First-principles data

With r2SCAN, we obtain for Na2MgSiSe4 (C2) a magnetization M of 0.00 Bohr magnetons per atom. Calculations on RbY2Au4 (I4/mmm) with r2SCAN yield a magnetization M of 0.00 Bohr magnetons per atom.